We ran ωB97X-D3(BJ) on gaseous AsHPh (name: hydrido(phenyl)arsenic) and found that its Hirshfeld charge q(As) is 0.08 e, its Hirshfeld atomic charge of the terminal H on the As centre is -0.03 e, its Hirshfeld charge on the phenyl ligand is -0.05 e, its integrated spin density on the As atom (Hirshfeld partitioning) is 0.82, its Hirshfeld atomic spin population of the lone hydrogen atom on the central arsenic is 0.02 and its Hirshfeld spin population on the phenyl ligand is 0.16.
We ran ωB97X-D3(BJ) on gaseous AsCl2(NEtMe) (name: dichloro(ethylmethylamino)arsine) and found that its Hirshfeld charge q(As) is 0.35 e, its min. signed Hirshfeld charge on one Cl atom is -0.18 e, its most positive Hirshfeld charge on a single Cl atom is -0.14 e and its net Hirshfeld charge on the ethylmethylamide ligand is -0.03 e.
We ran ωB97X-D3(BJ) on gaseous AsOF3⁺ (doublet, cation of: trifluorooxoarsenic) and found that its Hirshfeld charge q(As) is 0.99 e, its Hirshfeld charge q(O) is 0.06 e, its Hirshfeld charge q(F) per atom is -0.02 e, its integrated spin density on the As atom (Hirshfeld partitioning) is 0.06, its integrated spin density on the O atom (Hirshfeld partitioning) is 0.93 and its Hirshfeld spin population per F atom is 0.02.
We ran ωB97X-D3(BJ) on gaseous AsCl2(OtBu)⁺ (doublet, cation of: (tert-butoxy)dichloroarsine) (remark: the ion is at best metastable) and found that its Hirshfeld charge q(As) is 0.61 e, its min. signed Hirshfeld charge on one Cl atom is 0.08 e, its most positive Hirshfeld charge on a single Cl atom is 0.10 e, its OtBu Hirshfeld charge is 0.22 e, its integrated spin density on the As atom (Hirshfeld partitioning) is 0.44 and its lowest Hirshfeld spin population among the chlorine atoms is 0.15.